Simulation summary

Task: estimate the rev-vdW-DF2//PBE0-D3(BJ) result for the gas-phase reaction C2H6 → 2 CH3.
Answer: ΔH_r(T = 298 K) 375.3 kJ/mol

Task: estimate the CCSD(T)//PBE0-D3(BJ) result for the gas-phase reaction CH3C(CH2)CCH → CH2C(CH2)CCH + H (remark: not checked against measurements; the program warned about an electronic state).
Answer: ΔH_r(T = 298 K) 382.8 kJ/mol